Calculated properties

Calculations on the reaction MoCl5 → MoCl4* + Cl* at a full inhibitor layer of benzoic acid (bound by PhCOOH → C7H5O2* + ½ H2; 5.6 per nm²) on bare TiN(100) surface (1.78 nm² periodic slab model) with optB88-vdW//r2SCAN+rVV10 (remark: not checked against measurements; a surface atom is drawn up, over an unknown barrier; from a constrained structure, not a true saddle; the adsorbed precursor is ionized, so this holds only at about one per cell) yield an activation barrier from the adsorbed state of 6.16 eV.
Calculations on the reaction O-H* + HfCl4 → O-HfCl3* + HCl on aminated monoclinic HfO2(001), with 3.8 bridging NH2 and 3.8 bridging OH per nm² (1.06 nm² cell) with HSE06-D3(BJ)//r2SCAN+rVV10 (remark: r2SCAN+rVV10 missed its lab check on barriers; the slab has a lower form) yield an activation barrier from the adsorbed state of 1.18 eV and a saddle-point energy relative to the isolated reactants of -1.47 eV.